Crystal & Space group & Case & Functional & Remark & Result \\
\hline
lithium zirconium manganese selenide LiZrMn$_{2}$Se$_{6}$ & P$\bar{3}$m1 & neutral Zr self-interstitial ($\mathrm{Zr_{i}}$), 30 atoms per supercell & DFT (PBEsol) & - & DOS within ~0.4 eV of E$_{F}$ 0.461 states/eV per atom; spin polarization ratio near the Fermi energy 36.76 %; net spin magnetisation per cell 23.74 μB; maximum spin magnetic moment on a single atom 4.270 μB \\
ordered Cd$_{0.5}$Hg$_{0.5}$Te & P3m1 & Sb atom occupying a Hg lattice site ($\mathrm{Sb_{Hg}}$), substitution level 1/9 & r2SCAN meta-GGA & doubtful & substitution energy 1.65 eV \\
zirconium tantalum aluminum carbide ZrTaAlC & P6$_{3}$mc & O atom occupying a C lattice site ($\mathrm{O_{C}}$), 25% O doping & HSE12s & - & DOS within ~0.4 eV of E$_{F}$ 0.263 states/eV per atom \\
Sc2Zr6SO & Fm-3m & - & WC & doubtful: it includes the strain energy of another functional's geometry & enthalpy of mixing ΔH$_{mix}$ from the Pm$\bar{3}$m end members ScZr$_{3}$O and ScZr$_{3}$S -50.30 meV/atom \\
yttrium rhodium arsenide YRh$_{2}$As$_{2}$ & P4/nmm & - & DFT (PBEsol) & - & average volume per atom 17.3 Å3/atom \\
PbSnSSe & P21/m & Te substituting for Se, 1 in 8 & AM05 & - & substitution energy 0.50 eV \\
Sc-Pd-In compound Sc$_{3}$Pd$_{2}$In$_{3}$ & P$\bar{6}$2m & (10$\bar{1}$0) surface plane, 19.2-Å-thick slab & optB88-vdW & - & work function 3.82 eV \\
francium manganese bromide FrMnBr$_{3}$ & P6$_{3}$/mmc & (10$\bar{1}$0) surface plane, 13.2-Å-thick slab & HSE06 hybrid DFT & not the ground state & total magnetic moment per atom 1.00 μ_B/atom \\
copper zinc oxide Cu$_{2}$ZnO$_{4}$ & R3m & Al atom occupying a Zn lattice site ($\mathrm{Al_{Zn}}$) (6-fold site), substitution level 1/4 & DFT (PBEsol) & - & DOS within ~0.4 eV of E$_{F}$ 0.780 states/eV per atom \\
Ge3PO4F3 & P1 & neutral F interstitial, 33-atom cell & PBEsol+D3(BJ) & - & net spin magnetisation per cell 1 μB; maximum spin magnetic moment on a single atom 0.363 μB \\
barium ruthenium oxide Ba$_{3}$RuO$_{5}$ & Immm & - & OFR2 & - & total magnetic moment per atom 0.10 μ_B/atom \\
Y2RhAl8 & P4/mmm & - & DFT (PBEsol) & - & DOS within ~0.4 eV of E$_{F}$ 0.310 states/eV per atom; Hill-averaged shear modulus G$_{H}$ 71.33 GPa; Hill Young's modulus E$_{H}$ 170.3 GPa; C11 195.5 GPa; C12 36.51 GPa; C13 44.30 GPa \\
vanadium platinum sulfide VPtS$_{4}$ & C2/m & two-dimensional (2D) nanosheet, 1L & r²SCAN+rVV10 & - & total magnetic moment per atom 0.17 μ_B/atom \\
tantalum tungsten molybdenum sulfide TaWMo$_{2}$S$_{8}$ & Pm & neutral S vacancy ($\mathrm{V_{S}}$) (site 4 of 8), 24-atom host supercell, chemical potentials taken from the elemental phases & PET-OMAD-S (machine-learned potential) & doubtful: it includes the strain energy of another functional's geometry & E$_{f}$ 3.39 eV \\
Al5GaSe6 & Cm & - & SCAN0 & - & calculated E$_{g}$ 2.88 eV \\
IrAl5 & I4/mcm & - & r²SCAN+SOC & - & DOS within ~0.4 eV of E$_{F}$ 0.274 states/eV per atom \\